Calculated properties

PdCa2H4 in I4/mmm, tetragonal, neutral Pd monovacancy (V_Pd), relative to the pure elements, supercell of 35 atoms / OFR2 (remark: doubtful: it includes the strain energy of another functional's geometry) / formation energy 1.6 eV
InAl4P2As3 in I-4m2, neutral Al-on-As antisite (next to 2 Al and 2 In), 30-atom cell, from the pure elements / SCAN+rVV10 (remark: doubtful: it includes the strain energy of another functional's geometry) / formation energy 3.2 eV
AlIn2PAs2 in P3m1, trigonal, neutral P monovacancy (V_P) (next to 3 Al and 1 In), relative to the pure elements, supercell of 48 atoms / mBEEF (remark: doubtful: it includes the strain energy of another functional's geometry) / formation energy 3.6 eV
Bi5AuCa8 in I-4, tetragonal, neutral Ca monovacancy (V_Ca) (site 1 of 2), relative to the pure elements, supercell of 28 atoms / DFT-PBEsol / formation energy 2.6 eV
Sn3AuSb in P1, triclinic, neutral O in an interstitial position (O_i), relative to the pure elements, supercell of 30 atoms / DFT-PBEsol / formation energy -1.7 eV
Al2Ga5InN8 in C222, orthorhombic, neutral Ga-on-Al antisite defect (Ga_Al), relative to the pure elements, supercell of 32 atoms / DFT-HSE06 / formation energy 1.9 eV
Sn3Sb4 in P-43m, neutral Sn vacancy, 28-atom cell, Sb-rich / DFT-PBEsol / formation energy 2.2 eV
Sn3Ga3Au4 in P3m1, trigonal, neutral Sn monovacancy (V_Sn) (site 3 of 3), relative to the pure elements, supercell of 40 atoms / r2SCAN+SOC (remark: doubtful: it includes the strain energy of another functional's geometry) / formation energy 0.8 eV
Sc5As4Se in I4/m, neutral Sc vacancy (next to 5 As and 1 Se), 30-atom cell, from the pure elements / DFT-r2SCAN / formation energy 4.1 eV
NbTe5 in Cmcm, orthorhombic, neutral Te monovacancy (V_Te) (6-fold site), 36-atom supercell, Nb-rich conditions / HSE06+D3(BJ) (remark: doubtful: it includes the strain energy of another functional's geometry) / formation energy 0.6 eV
CoFe6MnB4 in Cmm2, orthorhombic, neutral B monovacancy (V_B) (next to 2 B and 8 Fe), relative to the pure elements, supercell of 36 atoms / r2SCAN+rVV10 (remark: doubtful: it includes the strain energy of another functional's geometry) / formation energy 1.8 eV
Ga3In4PAs6 in P1, triclinic, neutral As self-interstitial (As_i), relative to the pure elements, supercell of 28 atoms / DFT-PBEsol / formation energy 2.4 eV